Formula  Space group  Case  Method  Formation energy [eV/atom]  observed
ZnNiBr4  Cmcm  -  r²SCAN+rVV10  -0.78  -
Pb4LaTe5  I4/mmm  -  DFT (r2SCAN)  -0.75  -
Cu2Ti3O7  P-1  -  r²SCAN+U  -2.57  -
Tc4Pd3Zn  P-6m2  -  DFT (r2SCAN)  0.09  -
ScPtAl  P-62m  -  DFT (r2SCAN)  -1.20  -
La6MoO12  R-3  -  DFT (r2SCAN)  -3.44  -
Ti6Pd16Be7  Fm-3m  -  DFT-LDA  -0.56  -
Y7In3N2  Cmmm  -  DFT (r2SCAN)  -1.05  -
Co2ZnGa4Ge  Pm  -  rev-vdW-DF2  -0.20  -
ordered Sn0.5Ge0.5Se  Pm  -  vdW-DF3-opt2  -0.34  -
YZrGe2  Amm2  -  r²SCAN+rVV10  -0.91  -
Pt2AlGe  Pmc21  -  DFT (r2SCAN)  -0.77  -
Mn2Al3Si  C2  no spin  DFT (r2SCAN)  -0.13  -
Mn2O3  Pbca  -  r²SCAN+U  -2.02  formation enthalpy -958 kJ/mol, or -1.99 eV/atom (orthorhombic)
RbTa(PO4)2  P-3  -  DFT (r2SCAN)  -2.67  -
Cs2Th2As3  R-3m  -  rev-vdW-DF2  -0.98  -
Pd7Al13  Pm  -  DFT (r2SCAN)  -0.69  -
Hf6BiTe  P4/mmm  -  DFT (r2SCAN)  -0.21  -
Cu4Sc3GaO8  P63/mmc  -  DFT (r2SCAN)  -2.29  -
VTcC  Pca21  -  DFT (r2SCAN)  -0.33  -
Al2TaS6  P-31m  -  r²SCAN+D4  -0.97  -
RbSbO3  Pn-3  no spin  r²SCAN+rVV10  -1.81  -
TiTaAuN  R-3m  -  DFT (r2SCAN)  -0.99  -
Ti6Ru3ZnAl2  I4/mmm  -  DFT (r2SCAN)  -0.47  -